When the splitting of the B(OH)2-OSi(OH)3 cluster (borosilicate glass model) at its B-O linkage by HF with H3O⁺ participation in aqueous medium (3 additional explicit water molecules, 1 M preassociated etchant, alternative associative pathway, not the lowest path found) is calculated with r²SCAN-D4/SMD//B3LYP-D4 (remark: this method missed its lab check), the ΔG‡ at 25 °C (maximum rise in G from the reactants or any prior minimum) is 42.7 kJ/mol. When one Cu adatom on Cu(111) with substitutional Bi at x = 0.25 in the first atomic layer is calculated with transition-state theory on RPBE with r²SCAN+rVV10's prefactor (remark: not checked against measurements; the added element's arrangement is assumed; the prefactor is assumed, and may be tenfold off), the single-path rate of place exchange between adatom and surface atom at 25 °C is 130 s⁻¹, the single-path rate of place exchange between adatom and surface atom at 100 °C is 15000 s⁻¹, the single-path rate of place exchange between adatom and surface atom at 250 °C is 3.3e+06 s⁻¹ and the single-path rate of place exchange between adatom and surface atom at 400 °C is 6.5e+07 s⁻¹. When gaseous Rh(SiH2Cl)Cl2 is calculated with PBE0-D3(BJ)//ωB97X-D3(BJ), the singlet energy relative to the triplet is 12.4 kJ/mol. When HfCl4 adsorbed on a full inhibitor layer of pyridine (bound by pyridine + H* → C5H6N*; 1.4 per nm²) on a-TiO2 with a surface OH coverage of 4.1 per nm² (slab cell with a surface area of 1.46 nm²) is calculated with r²SCAN+rVV10 (remark: not checked against measurements; includes a rearrangement of the surface; one patch of a glass that a learned potential made; the reference layer relaxed to a lower form), the molecular adsorption energy, E(surface + molecule) − E(surface) − E(molecule) is -1.64 eV.